First-principles data

hexagonal MoP, under biaxial strain of +2% in the (112̄0) plane, other dimensions fixed by DFT-HSE06 → density of states within about 0.2 eV of the Fermi level 0.302 states/eV per atom, mean Fermi velocity 7.601 10⁵ m/s, energy relative to the unstrained cell 21.54 meV/atom, mean in-plane stress, positive in tension 11.76 GPa
Ti2IrRh5 in I4/mmm by DFT-HSE06 → density of states within about 0.2 eV of the Fermi level 0.561 states/eV per atom
Fe₅Si in #164, (0001) plane strained biaxially by +0.5% by DFT-PBEsol → density of states within about 0.2 eV of the Fermi level 0.776 states/eV per atom, spin polarisation near the Fermi level -19.57 %, largest spin moment on one atom 2.329 μB, magnetocrystalline anisotropy (positive for an easy axis) -0.010 meV/atom, magnetocrystalline anisotropy per volume (positive for an easy axis) -0.145 MJ/m³, orbital moment of the most magnetic element 0.038 μB
Ga2SbPAs2 in Imm2, on the lattice of Ga2AlPAs2 by rSCAN → density of states within about 0.2 eV of the Fermi level 0.358 states/eV per atom